Calculated properties

hexagonal Ti6IrPd (space group P-6m2) was studied in PBEsol, where its average DOS within approximately ±0.2 eV of the Fermi level equals 1.403 states/eV per atom.

Within SCAN, monoclinic TiSnS2Se2 (space group C2/m) (+3% uniaxial strain along [010], other dimensions held) is found to have an average DOS within approximately ±0.2 eV of the Fermi level of 0.207 states/eV per atom.

AlSb (space group Cmcm) (+3% uniaxial strain along [010], other dimensions held) was studied in r2SCAN+D3(BJ)+SOC, where its average DOS within approximately ±0.2 eV of the Fermi level equals 0.381 states/eV per atom and its longitudinal stress in uniaxial tension (+) or compression (−) equals 1.585 GPa.

Within PBE, orthorhombic Fe2GaN3 (space group Imm2) (-1.2% biaxial strain in the (100) plane) is found to have an average DOS within approximately ±0.2 eV of the Fermi level of 0.537 states/eV per atom, an energy difference ΔE with respect to the unstrained lattice of 3.202 meV per atom and a mean in-plane stress σ_∥ (positive = tensile) of -4.187 GPa.

Within MS2, AuMn (space group Pm-3m) (on the lattice of AuZn) is found to have an average DOS within approximately ±0.2 eV of the Fermi level of 0.466 states/eV per atom, a mean Fermi velocity ⟨v_F⟩ of 7.944 10⁵ m/s, a spin polarization around the Fermi energy of -36.10 % and a highest spin moment of any atom of 3.870 Bohr magnetons. When unstrained AuMn (distorted CsCl type, P4/mmm) is measured, the ordered moment is 3.5 μB (for Mn).

Within PBE, tetragonal Sr2ZrNbO6 (space group I4/m) (-1.2% biaxial strain in the (100) plane) is found to have an average DOS within approximately ±0.2 eV of the Fermi level of 0.242 states/eV per atom, an energy difference ΔE with respect to the unstrained lattice of 3.883 meV per atom and a mean in-plane stress σ_∥ (positive = tensile) of -3.753 GPa.

Within r2SCAN, hexagonal ZrVN2 (space group P-6m2) (at 7.5 GPa) is found to have an average DOS within approximately ±0.2 eV of the Fermi level of 0.468 states/eV per atom and a mean Fermi velocity ⟨v_F⟩ of 3.114 10⁵ m/s.

Within rev-vdW-DF2, CoNiGeSi (space group P21) is found to have an average DOS within approximately ±0.2 eV of the Fermi level of 0.472 states/eV per atom.